r2SCAN meta-GGA predicts that SrTaF6 (R-3m, No. 166) has a formation energy from the elements of -3.62 eV/atom.

r2SCAN meta-GGA gives NbRhAs (Pnma, No. 62) a formation energy from the elements of -0.66 eV/atom.

r2SCAN meta-GGA gives Mg3RhIn3 (P63/mmc, No. 194) a formation energy from the elements of -0.27 eV/atom.

r2SCAN meta-GGA gives Fr4Ca3H10 (I4/mmm, No. 139) a formation energy from the elements of -0.45 eV/atom.

r²SCAN+rVV10 gives Cd2GeBr6 (P-31m, No. 162) a formation energy from the elements of -0.88 eV/atom.

r2SCAN meta-GGA predicts that Ca2Ru2GeSi (P4mm) has a formation energy from the elements of -0.66 eV/atom.

r2SCAN meta-GGA predicts that Ba2NdPaO6 (Fm-3m, No. 225) has a formation energy from the elements of -3.49 eV/atom.

r2SCAN meta-GGA gives Li4CaP2 (R-3m, No. 166) a formation energy from the elements of -0.97 eV/atom.

r2SCAN meta-GGA gives ZrFeCoAl (F-43m, No. 216) a formation energy from the elements of -0.32 eV/atom.

r2SCAN meta-GGA predicts that ordered SrGe0.5Si0.5 (Amm2, No. 38) has a formation energy from the elements of -0.63 eV/atom.

r²SCAN+U gives Rb2CoO4 (Pnma, No. 62) a formation energy from the elements of -1.10 eV/atom.

r²SCAN+rVV10 predicts that Pu2PCl2 (R-3m, No. 166) has a formation energy from the elements of -1.98 eV/atom.